DFT results

crystal; symmetry; functional; remark; electronic thermal conductivity from the Wiedemann–Franz law at room temperature [W/mK]; bulk/shear modulus ratio; longitudinal sound velocity [km s⁻¹]; S-wave velocity VS [km s⁻¹]; Debye-averaged speed of sound [km s⁻¹]; Debye temperature θD [K]; κ_min [W/mK]
YAgAu2Ga2; P-3m1; r2SCAN; metallic, and in good metals electrons carry most of the heat; 24; 3.11; 3.64; 1.73; 1.94; 217; 0.55